Task: estimate the LAK on r2SCAN geometries result for an O atom (bonded to 2 In and 1 Zn; to 3 In and 1 Zn without the defect; 1.96 Å from the defect) at interstitial H (charge +1; as a hydroxyl; nearest metals Zn at 2.3 Å, Ga at 2.5 Å, In at 2.6 Å, In at 3.4 Å and In at 3.4 Å) in amorphous indium gallium zinc oxide with an atomic ratio of In:Ga:Zn = 4:1:1 (remark: such values missed their lab check; a learned potential made the glass; includes a lasting rearrangement of the glass).
Answer: ¹⁷O NMR quadrupolar coupling parameter C_Q 2.93 MHz

Task: estimate the LAK on r2SCAN geometries result for an O atom (bonded to 1 In and 3 Zn at 1.91 to 2.38 Å) in amorphous indium zinc oxide with an atomic In:Zn ratio of 1:2 (defect-free, quenched sample 4) (remark: such values missed their lab check; a learned potential made the glass; the sign means little, as η is near 1).
Answer: ¹⁷O NMR quadrupolar coupling parameter C_Q 2.38 MHz